Simulation summary

Crystal  Space group  Method  N(E) within ~0.2 eV of E_F [states/eV per atom]
tetragonal Zr-Ni-Cd compound ZrNi2Cd5  I4/mmm  GGA-PBEsol  0.494